First-principles data

Calculations on Y2Zr3W3N12 in I41/acd, no. 142 with a learned potential, quasi-harmonic to first order, on a structure that the potential relaxed and DFT didn't yield a linear thermal expansion coefficient α_c at 300 K calculated with a machine learning interatomic potential of 5.9 10⁻⁶/K.

Calculations on nickel disulfide in Fd-3m, no. 227 with a learned potential, quasi-harmonic to first order, on a structure that the potential relaxed and DFT didn't yield a linear thermal expansion coefficient α_c at 300 K calculated with a machine learning interatomic potential of 5.6 10⁻⁶/K.